Computed values

[WC] barium indium vanadium fluoride BaInVF₆ in P3m1, neutral interstitial vanadium, 27-atom supercell, referenced to the pure elements (remark: doubtful: it includes the strain energy of another functional's geometry): ΔEf = 1.5 eV
[HSE06 hybrid DFT] ordered In₀.₃₇₅Ga₀.₆₂₅As in Fmm2, V_In⁰ (site 1 of 2), 32-atom supercell, referenced to the pure elements (remark: doubtful: it includes the strain energy of another functional's geometry): ΔEf = 4.0 eV